Simulation summary

formula & case & method & remark & result \\
\hline
gaseous As(NHtBu)2 & name: bis(tert-butylamido)arsenic & ωB97M-V//ωB97X-D3(BJ) & not checked against measurements & adiabatic ionization energy 5.56 eV \\
gaseous Zr(iPr)3 & name: triisopropylzirconium & ωB97M-V//ωB97X-D3(BJ) & not checked against measurements & adiabatic ionization energy (the cation is rearranged) 4.77 eV \\
gaseous SbH2(NHtBu) & name: (tert-butylamido)dihydridoantimony & B2GP-PLYP-D3(BJ)//ωB97X-D3(BJ) & not checked against measurements; the ion is at best metastable & adiabatic ionization energy 7.78 eV; adiabatic electron affinity -0.34 eV; anion vertical detachment energy 0.82 eV \\
gaseous Zr(tBu)(OMe)2 & name: (tert-butyl)dimethoxozirconium & ωB97M-V//ωB97X-D3(BJ) & not checked against measurements & adiabatic ionization energy 5.40 eV \\